formula	symmetry	method	remark	result
rhombohedral MgCN2(01-12)/tetragonal CaMoO4(101) stack	-	r2SCAN+rVV10 with HSE06 band edges	-	valence offset (film less substrate) 1.10 eV; conduction offset (film less substrate) 1.30 eV
HgxZn1−xS (x = 0.625)/CdxMg1−xS (x = 0.25) heterostructure on GaAs(001)	-	HSE06 + spin-orbit coupling	-	electron barrier from the first layer into the second 1.50 eV; hole barrier from the first layer into the second 0.986 eV; calculated first layer's gap 1.21 eV; calculated second layer's gap 3.71 eV
Sn-ended CaSnO3(010) (orthorhombic perovskite structure) covered by Bi(0001)	-	r2SCAN+rVV10	this method failed a lab check: a work of adhesion's change between two substrates	work of separation 0.590 J/m²; work of adhesion (at most twice the metal's surface energy) 0.586 J/m²; contact angle 28.0 degrees
LaxY1−xScO3 (x = 0.5)/LaAlxSc1−xO3 (x = 0.5) heterostructure on SrTiO3(001)	-	a dielectric-dependent hybrid + spin-orbit coupling	-	hole barrier from the first layer into the second 0.108 eV; calculated first layer's gap 6.37 eV; calculated second layer's gap 6.46 eV
trigonal Se(10-10)/tetragonal CuGaS2(101) stack	-	r2SCAN+rVV10 with HSE06 band edges	-	valence offset (film less substrate) 0.194 eV; conduction offset (film less substrate) -0.414 eV
InAs0.125Sb0.875/InSb on In0.625Ga0.375Sb(110)	-	HSE06 + spin-orbit coupling	a layer has next to no gap	electron barrier from the first layer into the second 0.211 eV
trigonal Sc2C(0001) on top of rhombohedral InSe(0001)	-	r2SCAN+rVV10	this method failed a lab check: work of separation	work of separation 2.08 J/m²
PbFCl-type CaHBr(001)/orthorhombic Sb2Se3(100) stack	-	r2SCAN+rVV10 with HSE06 band edges	-	valence offset (film less substrate) -1.75 eV; conduction offset (film less substrate) 2.07 eV
cubic ZnAl2O4(110) on top of cubic InP(110)	-	r2SCAN+rVV10	-	work of separation 1.12 J/m²; shortest distance across 2.15 Å; interface dipole 0.00126 eV
monoclinic MgWO4(010) on top of cubic LiI(100)	-	r2SCAN+rVV10	-	work of separation 0.289 J/m²; shortest distance across 2.02 Å; interface dipole -0.372 eV
delafossite PtCoO2(11-20) on top of cubic LaSb(100)	-	r2SCAN+rVV10	-	work of separation 2.20 J/m²; shortest distance across 2.25 Å; contact potential 0.928 eV
hexagonal Mg(10-10) on top of orthorhombic IrSi(010), coincidence cell 2	-	r2SCAN+rVV10	-	work of separation 3.00 J/m²; shortest distance across 2.54 Å; contact potential -1.33 eV
orthorhombic Sb2Se3(100) on top of tetragonal ZnSnP2(110)	-	r2SCAN+rVV10	-	work of separation 0.533 J/m²; shortest distance across 2.29 Å; interface dipole -0.370 eV
orthorhombic BeSiN2(100) with a L12 HfIr3(111) overlayer	-	r2SCAN+rVV10 with HSE06 band edges	this method failed a lab check: a barrier's change between two metals on one substrate	electron barrier 3.77 eV; hole barrier 2.73 eV
I4/mcm RbN3(100) on P42/mnm SnO2(100), fit 2	-	r2SCAN+rVV10 with HSE06 band edges	-	valence offset (film less substrate) 1.47 eV; conduction offset (film less substrate) 4.18 eV
tetragonal FeNi(101) on top of cubic Mg2Ge(111)	-	r2SCAN+rVV10	-	shortest distance across 2.50 Å; interface dipole 2.07 eV
tetragonal AlInP2(001) [zincblende (100)]/TiO2(100) (P42/mnm) stack	-	r2SCAN+rVV10 with HSE06 band edges	-	valence offset (film less substrate) 2.32 eV; conduction offset (film less substrate) 1.13 eV
ZnF2(100) (rutile structure) covered by Sb(0001)	-	r2SCAN+rVV10	this method failed a lab check: a work of adhesion's change between two substrates	work of separation 0.220 J/m²; work of adhesion (at most twice the metal's surface energy) 0.223 J/m²; contact angle 105 degrees
monoclinic YNbO4(010) on top of monoclinic LuTaO4(010)	-	r2SCAN+rVV10	-	work of separation 2.01 J/m²; shortest distance across 2.29 Å; interface dipole -0.190 eV
LiGeS2	#2	r²SCAN	-	density 2.82 g/cm³; energy above competing phases 31 meV/atom; cohesive energy 3.66 eV/atom
cubic TiN(100) on top of β-BeO2H2(011)	-	r2SCAN+rVV10	-	shortest distance across 2.18 Å; interface dipole 1.27 eV
cubic PtSn2(110) on top of cubic GaN(110)	-	r2SCAN+rVV10	-	shortest distance across 2.31 Å; interface dipole 0.324 eV
I4/mmm In(101) on Fm-3m Fe3Si(111), fit 3	-	r2SCAN+rVV10	-	work of separation 2.56 J/m²; shortest distance across 2.63 Å; contact potential 0.120 eV
α-Al(110) on top of perovskite PrScO3(100)	-	r2SCAN+rVV10	this method failed a lab check: work of separation	work of separation 1.76 J/m²